Computed values

| compound | space group | system | functional | remark | result |
|---|---|---|---|---|---|
| InAs (F-43m) with Se on 6.25% of the As sites (1.1×10²¹ cm⁻³) | - | periodic array of neutral dopants, at the undoped r2SCAN+rVV10 lattice, no spin-orbit coupling | LAK on r2SCAN geometries | the same calculation in HSE06 missed its lab check; the sampled k-points may miss some valleys | Fermi level above the valence band edge 1.872 eV; rise of the absorption edge 1.390 eV; optical effective mass of the electrons 0.271 m_e; unscreened plasma energy 2.38 eV |
| bare Cu(111) versus methylated amorphous SiO2 (a model of SiOCH), with 2.8 Si-CH3 and 1.4 OH per nm² | - | initial uptake of bis(ethylcyclopentadienyl)ruthenium after the inhibitor methanethiol (100 Pa; a layer with a one-molecule gap in each cell wherever it stays), precursor at 10 Pa | transition-state theory on r2SCAN+rVV10 (no better than guessing on published processes) | this method missed its lab check on sticking probabilities; first steps on ideal surfaces, not a film's selectivity; one patch of a glass that a learned potential made; the limits are for a further step that takes 1 s or no time; the slab may have a lower form; this approach missed its lab check on selectivity | lower limit of log10 of the uptake rate on Cu(111) over that on SiOCH (150 °C) 5.5; upper limit of log10 of the uptake rate on Cu(111) over that on SiOCH (150 °C) 9.4 |
| gas-phase dissociative electron attachment e⁻ + GaMe2(nBu) → GaMe(nBu)⁻ + CH3 | - | - | ωB97M-V//ωB97X-D3(BJ) | not checked against measurements | thermochemical threshold energy at 0 K 2.19 eV |
| reaction AsH$_2$(NH$_2$)(g) + e⁻ → AsH(NH$_2$)⁺(g) + H⁻(g) + e⁻ | - | - | B2GP-PLYP-D3(BJ)//ωB97X-D3(BJ) | not checked against measurements | thermochemical threshold energy at 0 K 9.63 eV |
| reactant-complex minimum on the gas-phase potential energy surface for HfI$_4$ + SiH(NH$_2$)$_3$ → HfHI$_3$ + SiI(NH$_2$)$_3$ | - | singlet; second reactant: a molecular model of a hydride on nitride; surface modeled: silicon nitride | ωB97X-D3(BJ) | - | entropy at 298 K and 1 bar relative to the separated reactants -176.5 J/(mol K); Hf-N distance (additional bond between the two reactants) 2.34 Å; Hf-N Mayer bond order (additional bond between the two reactants) 0.46; Hf-Si distance (additional bond between the two reactants) 2.99 Å; Hf-Si Mayer bond order (additional bond between the two reactants) 0.22; total Hirshfeld charge on the first reactant's atoms -0.28 e |
| H-terminated GaN(0001)-(2×2) with N adatoms | - | neutral O atom on N's site, 1.05 nm² slab cell | rev-vdW-DF2//r2SCAN+rVV10 | r2SCAN+rVV10 missed its lab check; includes a rearrangement of the surface; the polar slab has an unscreened field | segregation energy from the sixth atomic layer to an adatom's place (negative if favourable) -0.36 eV |
| ZnInGaO$_4$ | R3m | gold substituting for zinc | HSE | - | emission width at 300 K (hole capture at charge 0) 0.67 eV |
| gas-phase dissociative electron attachment e⁻ + GeMe2(OMe) → GeMe(OMe)⁻ + CH3 | - | - | r2SCAN-D4//ωB97X-D3(BJ) | not checked against measurements | thermochemical threshold energy at 0 K 1.00 eV |
| [VOCl$_2$(OH)$_2$]²⁻(aq) | - | trigonal bipyramidal, doublet | B3LYP-D4/C-PCM with 12 explicit outer waters | - | mean bond length from V to Cl 2.441 Å; mean bond length from V to oxo 1.633 Å; mean bond length from V to hydroxide 1.895 Å; number of hydrogen bonds donated to the outer waters 0.00; number of hydrogen bonds accepted from the outer waters 8 |
| bare cubic TaN(100), distorted | - | C atom (bonded to 3 H and N; one of 6 alike) of intact adsorbed HfCp(NMe2)3, coverage 0.65 per nm² | RPBE ΔSCF on r2SCAN+rVV10 geometries | not checked against measurements; the thin slab distorts; the surface is metastable, as it has a lower form; the slab is probably too thin, so it may be 0.4 eV off; a bond of the surface opens | core-level C 1s binding-energy shift (relative to C bonded to 3 H and N in gaseous HfCp(NMe2)3, after adding the adsorbate-free surface's work function) -1.40 eV |
| elementary step CH$_2$NCH* + * → CH$_2$NC* + H* on NiSi$_2$(111) with Si termination | - | - | RPBE//rev-vdW-DF2 | the surface itself rearranges | activation barrier from the adsorbed reactant 1.15 eV |
| O dangling bond (backed by one Si) near the interface of SiO2 on the polar faces of 4H-SiC | - | depth 3.3 Å from interface 1 into amorphous SiO$_2$, 4H-SiC Si face (0001) | HSE | one site in one model; this method missed its lab check | isotropic O-17 hyperfine coupling of the atom with the most spin (charge state 0) -34.9 MHz |